Simulation summary

We ran r²SCAN on CoGa3Ti2 (space group P6_3/mmc, #194) and found that its plasma frequency is 2.54 eV, its rms Fermi velocity is 3.04 ×10⁵ m/s, its resistivity times mean free path is 24.1 ×10⁻¹⁶ Ω m², its lowest plasma frequency is 2.47 eV, its highest plasma frequency is 2.66 eV and its resistivity times mean free path along best axis is 22.8 ×10⁻¹⁶ Ω m².

When La6BiSb2Se3 (space group C2/m) is calculated with r2SCAN+rVV10, the elastic constant (C46) is -11.0 GPa.

When As2Na6Pt (space group R-3m, #166) is calculated with r²SCAN, the calculated least direct gap with spin-orbit coupling is 0.35 eV.

When AgF6InTl2 (space group Fm-3m, #225) is calculated with r²SCAN, the mean Bader charge (Tl) is 0.90 e, the mean Bader charge (Ag) is 0.81 e, the mean Bader charge (In) is 2.16 e and the mean Bader charge (F) is -0.79 e.

We ran r²SCAN on B4LuRu (space group Pbam, #55) and found that its plasma frequency is 2.90 eV, its rms Fermi velocity is 4.88 ×10⁵ m/s, its resistivity times mean free path is 30.3 ×10⁻¹⁶ Ω m², its lowest plasma frequency is 2.72 eV, its highest plasma frequency is 3.03 eV and its resistivity times mean free path along best axis is 27.1 ×10⁻¹⁶ Ω m².

We ran r²SCAN on Ba2F8TlY (space group I-4m2, #119) and found that its energy above hull is 61 meV/atom, its cohesive energy is 5.31 eV/atom, its density is 5.53 g/cm³ and its formation energy with spin-orbit coupling is -3.851 eV/atom.

We ran r²SCAN on YZrAg (space group Cmcm) and found that its permittivity at 633 nm (ε1) is -3.3 and its permittivity at 633 nm (ε2) is 20.

When Ba2FeInO5 (space group Imma, #74) is calculated with r2SCAN+U, the field gradient Vzz (In) is 11.2 ×10²¹ V/m², the field gradient's asymmetry (In) is 0.20, the quadrupole coupling size (In) is 208 MHz and the highest NQR line (In) is 34.6 MHz.